First-principles data

According to r²SCAN+U, RaCoO3 (space group P63/mmc) has a ρ_calc of 7.89 g/cm3 and an E_hull (compound itself excluded from the hull) of -56 meV/atom.

At the r²SCAN level, CsRbF2 (space group R-3m) shows a ρ_calc of 4.31 g/cm3, an E_hull (compound itself excluded from the hull) of 6 meV/atom and an E_coh of 3.65 eV atom⁻¹.

According to r²SCAN, CuMgP (space group Pnma) has a ρ_calc of 4.48 g/cm3, an E_hull (compound itself excluded from the hull) of -13 meV/atom and an E_coh of 3.51 eV atom⁻¹.

At the r²SCAN+rVV10 level, tetragonal TlSe (space group I4/mcm) shows a ρ_calc of 8.32 g/cm3 and an E_coh of 2.90 eV atom⁻¹. Measurements on TlSe (I4/mcm) find a density of 8.2 g/cm³ (tetragonal).

According to r²SCAN+rVV10, Fr₄Sb₂S₅ (space group C2) has a ρ_calc of 4.89 g/cm3 and an E_hull (compound itself excluded from the hull) of 15 meV/atom.

At the r²SCAN level, Bi₂PdK₂ (space group Cmcm) shows a ρ_calc of 5.35 g/cm3 and an E_coh of 2.53 eV atom⁻¹.

At the r²SCAN level, RuCr₂KO₆ (space group C222₁) shows a ρ_calc of 3.91 g/cm3, an E_hull (compound itself excluded from the hull) of 45 meV/atom and an E_coh of 5.05 eV atom⁻¹.

At the r²SCAN level, IrLiB (space group P6₃/mmc) shows a ρ_calc of 8.42 g/cm3, an E_hull (compound itself excluded from the hull) of 329 meV/atom, an E_coh of 5.21 eV atom⁻¹ and a Fermi-level density of states of 0.18 per eV per atom.

According to r²SCAN+rVV10, PaLuSe₄ (space group P2/c) has a ρ_calc of 6.82 g/cm3, an E_hull (compound itself excluded from the hull) of 15 meV/atom and an E_coh of 5.44 eV atom⁻¹.

According to r²SCAN, Tb₂O₂S (space group P-3m1) has a ρ_calc of 7.62 g/cm3 and an E_hull (compound itself excluded from the hull) of -118 meV/atom. In experiments on it, the density is 7.66 g/cm³ (hexagonal).

At the GGA-PBE level, AlSc (space group Cmcm) shows a ρ_calc of 2.95 g/cm3, an E_hull (compound itself excluded from the hull) of 41 meV/atom, an E_coh of 4.19 eV atom⁻¹ and a Fermi-level density of states of 1.15 per eV per atom.

At the r²SCAN+rVV10 level, Fe₂Mn₅Se₈ (space group I-4m2) shows a ρ_calc of 4.67 g/cm3, an E_hull (compound itself excluded from the hull) of 47 meV/atom and an E_coh of 3.94 eV atom⁻¹.